Simulation summary

[r2SCAN+rVV10//rev-vdW-DF2] reaction RhO(Cp)* → Rh(Cp)* + O* on Rh(111) (remark: the same calculation in rev-vdW-DF2 missed its lab check; the slab's lower magnetic state isn't used): transition-state energy relative to the adsorbed reactant = 0.14 eV
[optB88-vdW//rev-vdW-DF2] the reaction CHCHCCH* → CHCHCC* + H* on Co/Si-terminated CoSi2(110) (remark: the same calculation in rev-vdW-DF2 missed its lab check): transition-state energy relative to the adsorbed reactant = 1.81 eV